First-principles data

| Crystal | Symmetry | Case | Method | Result |
|---|---|---|---|---|
| Al₃GaAs₃Sb | P3m1 | (0001) in-plane biaxial strain of +2.4%, no out-of-plane cell relaxation | B1WC | calculated direct gap Eg,dir 0.833 eV; elastic strain energy 13.72 meV/atom; mean in-plane normal stress in the tension-positive convention 3.729 GPa |
| Ir₂ZnSe₄ | Fd3̄m | - | HSE06 | calculated direct gap Eg,dir 1.725 eV |
| palmierite-type Ba3Nb2O8 | R-3m | -2.4% biaxial strain in the (0001) plane | HISS | calculated direct gap Eg,dir 7.089 eV |
| GeSn₃O₈ | Pmmm | - | rVV10 | calculated direct gap Eg,dir 0.857 eV |